DFT results

Task: estimate the GGA-PBEsol result for Cu₂PdSn [F4̄3m].
Answer: formation energy per atom -0.20 eV atom⁻¹

Q: What does GGA-PBEsol give for BiGaSe2Te [R3m] (remark: doubtful: it includes the strain energy of another functional's geometry)?
A: The formation energy per atom is -0.33 eV atom⁻¹.

Task: estimate the PET-OMAD-S+D3(BJ) (machine-learned potential) result for Ga3As2Sb [I-4m2].
Answer: formation energy per atom -0.18 eV atom⁻¹

Task: estimate the MACE-MPA-0 (machine-learned potential) result for PbCu₂O₂ [I4₁/amd].
Answer: formation energy per atom -0.76 eV atom⁻¹

Task: estimate the PBE+U result for EuIr₂As₂ [P3₂21].
Answer: formation energy per atom -0.61 eV atom⁻¹

Task: estimate the GGA-PBEsol result for Mg₂Zn₃S₃Se₂ [R3m].
Answer: formation energy per atom -0.96 eV atom⁻¹

Q: What does r²SCAN give for ScMnO₃ [R3̄c] (remark: doubtful: it includes the strain energy of another functional's geometry)?
A: The formation energy per atom is -2.81 eV atom⁻¹.

Task: estimate the r²SCAN result for Ag₆STeI₂ [C2] (remark: doubtful: it includes the strain energy of another functional's geometry).
Answer: formation energy per atom -0.19 eV atom⁻¹

Task: estimate the GGA-PBEsol result for Si₂C [Fd3̄m].
Answer: formation energy per atom 0.59 eV atom⁻¹

Task: estimate the r²SCAN result for CaLaFe2O6 [Fm-3m] (remark: doubtful: it includes the strain energy of another functional's geometry).
Answer: formation energy per atom -2.52 eV atom⁻¹

Q: What does LAK give for InAlO₃ [I4/mcm] (remark: doubtful: it includes the strain energy of another functional's geometry)?
A: The formation energy per atom is -2.46 eV atom⁻¹.

Task: estimate the optB88-vdW result for LiLu₄ScS₈ [F4̄3m].
Answer: formation energy per atom -2.20 eV atom⁻¹